Simulation summary

When the Al(C2H5)3/CoAl(110) adsorption system (Al/Co-terminated, 4.4 C2H5/nm² preadsorbed) (supercell area of 0.91 nm²) is calculated with r2SCAN+rVV10//rev-vdW-DF2 (remark: the same calculation in rev-vdW-DF2 missed its lab check on clean surfaces; an adsorbed state may be short-lived; it may split as it lands; the slab's lower magnetic state isn't used), the adsorption energy (negative if bound) is -0.72 eV. When HCOO on Rh(211) with 9.4 preadsorbed CO per nm² (supercell area of 1.07 nm²) is calculated with rev-vdW-DF2 (remark: this method missed its lab check on clean surfaces), the formation energy (against H2O(g), CH4(g) and H2(g)) is 1.76 eV and the change in adsorption energy from the clean surface (positive if weaker) is 1.07 eV. We ran CCSD(T)//ωB97X-D3(BJ) on the gas-phase protolysis Si(CH3)3(N(CH3)2) + CH3CH2OH → Si(CH3)2(N(CH3)2)(OCH2CH3) + CH4 and found that its reaction enthalpy at 298 K is -122.0 kJ/mol. We ran PBEsol on r2SCAN geometries on an Ga atom occupying an Ru site in amorphous Ru72B28 (sample mean, one value per site) (remark: the same calculation in r2SCAN missed its lab check; a learned potential made the glass; some hops end in hardly any well; some hops differ from the host atom's; only 2 sites gave a value; sites were chosen for an easy hop of the host's atom) and found that its activation energy of the vacancy hop relative to Ru's own (barrier difference less binding) is -0.92 eV. We ran harmonic transition-state theory on r2SCAN+rVV10//rev-vdW-DF2 on iPr-amd ligand loss from adsorbed Al(iPr-amd)(CH3)2, giving Al(CH3)2* + iPr-amd* on Al-terminated NiAl(100) (iPr-amd: N,N'-diisopropylacetamidinate) (remark: the same calculation in rev-vdW-DF2 missed its lab check on barriers) and found that its log10 of the forward rate constant in s⁻¹ (200 °C) is 6.5, its log10 of the forward rate constant in s⁻¹ (300 °C) is 7.8, its log10 of the forward rate constant in s⁻¹ (400 °C) is 8.6, its log10 of the backward rate constant in s⁻¹ (300 °C, per site at unit coverages) is 1.8 and its log10 of the reaction probability per collision from the gas (300 °C) is 0.0. When the solution-phase equilibrium [Cd(CH2N5)(H2O)5]⁺ ⇄ [Cd(CH2N5)(OH)(H2O)4] + H⁺ (solvent: water) (ligand, in any protonation state: 5-aminotetrazolate) is calculated with ωB97M-V/C-PCM//B3LYP-D4 with no outer waters and a literature proton hydration energy (remark: the same calculation in ωB97M-V/SMD missed its lab check), the pKa at 25 °C is 7.4. When aqueous-phase Si–H hydrolysis by H2O in the Si(SiH3)3-H cluster model of Si (direct reaction in pure water with 6 more waters included explicitly, no intermediate adduct) is calculated with ωB97M-V/SMD//B3LYP-D4 (remark: this method missed its lab check), the Gibbs energy of the reactant complex relative to the separated reactants (25 °C) is 19.9 kJ/mol, the Gibbs energy of the transition state relative to the separated reactants (Si-O forms, Si-H breaks and 4 H transfers, 25 °C) is 141.6 kJ/mol and the Gibbs energy of the product complex relative to the separated reactants (25 °C) is -14.7 kJ/mol. We ran r2SCAN on Pt solute in hexagonal Zr (space group #194) (remark: this method missed its lab check on differences between solutes) and found that its equilibrium activation energy of diffusion by vacancies, from its most stable site is 3.05 eV. We ran r2SCAN ΔSCF on r2SCAN+rVV10 geometries on an O atom (in a molecule with no bond to the surface; bonded to H and O; accepting an H bond from O, donating an H bond to O) of intact adsorbed H2O2 on hydroxylated α-Al2O3(0001) (15.3 bridging OH/nm²) (coverage = 0.73/nm2) (remark: not checked against measurements) and found that its initial-state part of the O 1s shift (relative to O bonded to H and O in gaseous H2O2) is -0.98 eV. We ran r2SCAN on the 24 Zn atoms in amorphous InZnO_x (In/Zn = 2/1) (sample 5, generated by quenching, no defect introduced) (remark: not checked against measurements; a learned potential made the glass) and found that its standard deviation over atoms of the initial-state Zn 1s shift is 0.25 eV, its lowest initial-state Zn 1s binding-energy shift (relative to their mean) is -0.63 eV and its highest initial-state Zn 1s binding-energy shift (relative to their mean) is 0.35 eV. We ran TASK on a V_O–H complex near the a-SiO2/β-Ga2O3(-201) interface (depth 1.0 Å in β-Ga2O3 (from interface 1)) (remark: one site in one model; shallow levels aren't counted; the passivant doesn't stay bonded at the defect; a nearby site is lower; a lower state of another sort isn't counted; includes a wider rearrangement of the stack; its depth differs with its charge) and found that its stable charge with the Fermi level at the VBM of β-Ga2O3 is 3 e and its stable charge with the Fermi level at the CBM of β-Ga2O3 is -1 e. We ran LAK ΔSCF on r2SCAN geometries on a metal with a share of the trapped electrons at interstitial H (charge -1; with two electrons trapped on metals) in amorphous InGaO_x (In/Ga = 2/1) (remark: not checked against measurements; a learned potential made the glass; some sites may ionize in a larger cell; some sites aren't minima in HSE06; some sites include a lasting rearrangement of the glass; most sites are probably less stable than at charge +1) and found that its scatter (1σ) of the core-level In 3d binding-energy shift (over 48 sites where that is In) is 0.28 eV. When an O atom (neighbours Ga at 1.80 Å (which has 4 O), Ga at 1.81 Å (4 O), Ga at 2.03 Å (6 O)) in amorphous In-Ga-Zn oxide (In:Ga:Zn = 1:4:1) (defect-free, quenched sample 6) is calculated with r2SCAN (remark: not checked against measurements; a learned potential made the glass), the initial-state O 1s binding-energy shift (relative to its element's mean in the defect-free film) is -0.32 eV. When gaseous W(O)Me2 (name: dimethyloxotungsten) is calculated with binary-encounter-Bethe (BEB) theory on Hartree-Fock orbitals with an ωB97M-V threshold (remark: not checked against measurements; a ground state's spin is unsure), the total electron-impact ionization cross section at 10 eV is 0.128 Å², the total electron-impact ionization cross section at 12 eV is 0.484 Å² and the total electron-impact ionization cross section at 15 eV is 1.49 Å². We ran rev-vdW-DF2 on Zr(CH3C(CH2)CH3)Cp2Cl adsorbed on Al-terminated D023-ZrAl3(110) and found that its shortest bond from adsorbate C to surface Al is 2.08 Å, its shortest bond from adsorbate Cl to surface Al is 2.40 Å, its longest Zr-C bond length within the adsorbate is 2.58 Å, its Zr-H bond length within the adsorbate is 2.32 Å, its longest C-C bond length within the adsorbate is 1.52 Å and its Zr-Cl bond length within the adsorbate is 2.69 Å. We ran rev-vdW-DF2 with HSE06 band edges on substitutional Gd on the Cd site in cubic Mg3CdTe4 (space group #215) (ordered structure, atoms exchanged with the bulk elements) (remark: the guest's 4f shell is frozen; not checked against measurements) and found that its formation energy with Fermi level in mid gap is -1.28 eV and its most stable charge with Fermi level in mid gap is 1 e. When P on Ge's site next to Y on Ge's site in alpha-quartz GeO2 (space group P3121) (charge +1, spin 1/2, about C1 symmetry, nucleus: Ge with 4 O at 1.73 to 1.81 Å, 1.81 Å from the atom with the most spin) is calculated with r2SCAN on HSE06 geometries (remark: a lower, rearranged state exists), the quadrupole coupling eQVzz/h of ⁷³Ge is -18.2 MHz and the net spin on the atom (in its Voronoi cell) is -0.010 electrons. We ran HISS on Ge dangling bond with two Ge and one O back bonds near the Ge(001)/HfO2 interface (0.4 Å into the Ge from interface 2, the lower (001) face of Ge against HfO2, total charge 0, reaction: Ge-H + H′2 → Ge-H′ + HH′) (remark: one path at one site in one model; an end point may not be fully relaxed; the path dips below its start; not checked against measurements) and found that its reaction energy (final less initial state) is 0.00 eV. When an O atom (neighbours Ga at 1.82 Å (which has 3 O), Ga at 1.86 Å (4 O), Zn at 1.96 Å (4 O); 3.21 Å from the defect) at an O vacancy holding one H (charge 0; as H on metal; the missing O was bonded to 1 Ga and 2 Zn; nearest metals Zn at 1.8 Å, Zn at 2.1 Å, Zn at 2.7 Å, Ga at 2.7 Å and Zn at 2.8 Å) in amorphous GaZnO_x (Ga/Zn = 1/5) is calculated with LAK on r2SCAN geometries (remark: a learned potential made the glass; this form is never the stable one in HSE06), the net s spin on the atom (in its PAW sphere) is 0.006 electrons and the net p spin on the atom (in its PAW sphere) is 0.077 electrons. We ran ωB97M-V/SMD//B3LYP-D4 with 12 explicit outer waters on [Sr(C4H5O6)(H2O)7]⁺ in aqueous solution (dodecahedral, singlet, ligand bound by 1 carboxyl O, protonated at alcohol O ×2 and carboxyl O; ligand, in any protonation state: L-tartrate) and found that its total intrinsic atomic orbital charge on the outer waters is 0.20 e. When polar orthorhombic (Pca21) Hf0.5Zr0.5O2 with Sn on 6.25% of the cation sites (clamped to the polar phase's (001) plane at -2% biaxial strain, in its own lowest orientation, one quasi-random Hf15Zr15Sn2O64 cell) is calculated with r2SCAN (remark: not checked against measurements), the calculated band gap (counting any defect levels) is 4.3 eV. We ran DD-PBE0 on HSE06 geometries on Hg on C's site in C (space group Fd-3m) (charge -1, spin 1/2, about C3v symmetry, nucleus: Hg with 4 C at 1.92 to 1.96 Å, part of the defect, 1.96 Å from the atom with the most spin) (remark: the isotropic part lacks core polarization) and found that its isotropic ¹⁹⁹Hg hyperfine coupling a is -594 MHz and its axial ¹⁹⁹Hg hyperfine coupling b (A∥ = a + 2b) is 344 MHz. When an O atom (bonded to Mo) of intact adsorbed MoOCl4 on fluorinated monoclinic HfO2(-111), with 18.3 F per nm² (coverage 0.76 per nm²) is calculated with r2SCAN ΔSCF on r2SCAN+rVV10 geometries (remark: its lab check passed, but had no case like this; the surface is metastable, as it has a lower form), the core-level O 1s binding energy (from the vacuum level of the adsorbate-free surface, calibrated to one measured line) is 538.00 eV, the core-level O 1s binding-energy shift (relative to the substrate's own line) is 0.17 eV, the initial-state part of the O 1s shift (relative to the substrate's own line) is 0.45 eV and the final-state (screening) part of the O 1s shift (relative to the substrate's own line) is -0.28 eV. When interfacial Ag in the Cu(111)/Al2O3(0001) coincidence interface (alpha polymorph of Al2O3, O-terminated) (substituting for Cu 2.7 Å from the interface plane, one solute atom per 0.72 nm², matched at 13:4 surface cells, rotated by 13.9°, Al2O3 strained by -4.2% and -4.2%) is calculated with r2SCAN (remark: not checked against measurements; an idealized interface, with no sites tried inside the Al2O3; the host has moments that may be an artifact), the segregation energy from a substitutional site in bulk Cu (negative if bound) is -0.10 eV.